Simulation summary

Task: estimate the r²SCAN result for a chemically disordered alloy of YxBi1−xVO4 (x = 0.625) (I41/amd).
Answer: formation energy -2.85 eV per atom

Task: estimate the r²SCAN+U result for cubic SrVO3.
Answer: formation energy -2.94 eV per atom

Q: What does r²SCAN give for the (20-1) surface plane of Li2SeO4·H2O (P21) (outermost layer 2 H (out of O2H2), subsurface O (out of O2H2), O, LiO, LiSe, H2O (out of O2H2), 2 O, 2 O (out of O2H2) and LiSe, from the bulk band edges)?
A: The electron affinity is 2.52 eV.

Task: estimate the r²SCAN+rVV10 result for the (001) surface of CuAlCOCl4 (P-1) (ending in Cl over Cl and CuAlCO, from the bulk band edges).
Answer: electron affinity 3.64 eV

Q: What does r²SCAN give for the (0001) surface plane of ScTiNi2Sn2 (R3m) (outermost layer Sc, subsurface Ni)?
A: The work function is 3.01 eV.

Task: estimate the r²SCAN with HSE06 band edges result for an antimony atom occupying a germanium lattice site (SbGe) in Be2GeSiP4 (I-4).
Answer: unpaired electrons (charge +1) 0.00 and unpaired electrons (charge 0) 1

Q: What does r²SCAN give for tin hopping between interstitial positions in AlN (P63mc) (wurtzite, q = +4) (remark: r2SCAN's barrier changed by -0.40 eV from the smaller supercell to the larger, so it may not be converged in the cell's size; In r2SCAN a form with the displaced host atom further from the guest, or the host further rearranged, lies up to 0.5 eV below the lowest compact form)?
A: The migration barrier (within the (0 0 1) plane) is 2.61 eV and the upper bound on the migration barrier (in all three dimensions) is 2.94 eV.

Task: estimate the r²SCAN+U+rVV10 result for Mn2TiO6 (C2/m).
Answer: exfoliation energy 21.7 meV/Å², exfoliation energy 53 meV/atom, layer ionisation energy 8.83 eV and layer electron affinity 6.09 eV

Q: What does r²SCAN give for the (101) surface plane of CaPt2Si2 (P4/nmm) (outermost layer PtSi, subsurface PtSi and PtSi)?
A: The work function is 5.05 eV.

Task: estimate the HSE06 result for calcium hopping between interstitial positions in SnO2 (P42/mnm) (rutile, q = +2).
Answer: migration barrier (along [0 0 1]) 0.23 eV

Q: What does r²SCAN give for the (110) surface of ZnAlCrS4 (Imma) (ending in half a plane of Zn over 2 S)?
A: The filled surface states above valence top is 0.37 eV and the tensile surface stress averaged over directions is 0.2 N/m.

Q: What does r²SCAN+rVV10 with HSE06 band edges give for a selenium-on-mercury antisite defect (SeHg) in ordered Mg0.25Hg0.75Se (P-43m)?
A: The transition level above valence band (+2/+1) is 0.29 eV, the transition level below conduction band (+2/+1) is 0.48 eV, the transition level above valence band (+1/0) is 0.36 eV and the transition level below conduction band (+1/0) is 0.41 eV.

Q: What does r²SCAN with HSE06 band edges give for an oxygen vacancy defect (VO) in BaSi2O2N2 (Pbcn) (remark: further charges may be stable)?
A: The zero phonon line (electron capture at charge +2) is 2.38 eV, the relaxation energy (electron capture at charge +2) is 1.95 eV, the mean phonon energy (electron capture at charge +2) is 53 meV, the lower bound on the Huang Rhys factor (electron capture at charge +2) is 37.1 and the classical barrier to nonradiative capture (electron capture at charge +2) is 0.02 eV.

Q: What does r²SCAN+rVV10 with HSE06 band edges give for Ti vacancy in CuTiPSe5 (P-1) (site 2i at 0.23 0.5 0.5) (remark: further charges may be stable)?
A: The unpaired electrons (charge +1) is 1, the unpaired electrons (charge 0) is 0.00, the unpaired electrons (charge -2) is 0.00 and the unpaired electrons (charge -3) is 1.

Task: estimate the r²SCAN result for a chemically disordered alloy of HfxNb1−xO2 (x = 0.625) (P21/c).
Answer: mixing energy 22.5 meV/atom, interaction parameter 0.288 eV per shared site, density 8.70 g/cm³ and volume above Vegard's law 0.7 %

Task: estimate the r²SCAN with HSE06 band edges result for Sb on Te's site in V2Te2O9 (P21/c) (site 4e at 0.46 0.22 0.56).
Answer: zero phonon line (electron capture at charge 0) 2.19 eV, relaxation energy (electron capture at charge 0) 0.77 eV, mean phonon energy (electron capture at charge 0) 66 meV, lower bound on the Huang Rhys factor (electron capture at charge 0) 11.7, classical barrier to nonradiative capture (electron capture at charge 0) 0.65 eV and emission peak if radiative (electron capture at charge 0) 1.42 eV

Task: estimate the r²SCAN result for the (111) surface plane of SrAg2V4O12 (P4/nbm) (outermost layer 2 O (out of 3 O), subsurface half a plane of Ag, 2 O, O (out of 3 O) and 4 V).
Answer: surface energy 0.50 J/m²

Task: estimate the r²SCAN with HSE06 band edges result for an antimony atom occupying a germanium lattice site (SbGe) in Cu2ZnGeSe2S2 (Pmn21).
Answer: zero phonon line (electron capture at charge +1) 0.84 eV, relaxation energy (electron capture at charge +1) 0.22 eV, mean phonon energy (electron capture at charge +1) 32 meV, lower bound on the Huang Rhys factor (electron capture at charge +1) 6.8, classical barrier to nonradiative capture (electron capture at charge +1) 0.45 eV and emission peak if radiative (electron capture at charge +1) 0.62 eV

Task: estimate the r²SCAN+rVV10 result for the (10-1) surface of Ba2SrCaSe4 (P2/m) (ending in Se over BaSr, from the bulk band edges).
Answer: electron affinity 2.22 eV

Task: estimate the r²SCAN+rVV10 result for a neutral Se vacancy in BaTiSe3 (P63/mmc) (Se-rich) (remark: Another defect let the crystal relax to a form that is 11 meV per atom lower, so the crystal is unstable at 0 K, and these numbers are for the undistorted form).
Answer: unrelaxed formation energy 2.02 eV

Task: estimate the r²SCAN+rVV10 result for C3H5AgOS2 (P21/c).
Answer: formation energy -0.20 eV per atom

Q: What does r²SCAN give for the (011) surface of LaP5 (P21/m) (ending in P over P, P and P)?
A: The filled surface states above valence top is 0.11 eV and the tensile surface stress averaged over directions is 0.4 N/m.

Q: What does r²SCAN give for the (001) surface plane of MnP4 (Cc) (outermost layer P, subsurface P and Mn)?
A: The work function is 5.35 eV.

Task: estimate the r²SCAN result for the (010) surface plane of Sr2AgIrO6 (P-1) (outermost layer O, subsurface O and O).
Answer: surface energy 0.74 J/m²